First-principles data

The etch step (*Si)GeH2F + H(g) → *Si• + GeH3F(g) (H• breaking the last Ge-Si back bond, from the Ge side) on Si(111) surface with each topmost Si atom bonded to one H atom (1.15 nm² supercell) was studied in HSE06-D3(BJ)//r2SCAN+rVV10 (remark: not checked against measurements), where its adsorption energy before reaction (negative if bound) equals -0.01 eV, its reaction energy (from the separated reactants to the separated products) equals -0.66 eV, its reaction energy (from the separated reactants to the adsorbed products, before desorption) equals -0.98 eV and its desorption energy of the gaseous product equals 0.32 eV.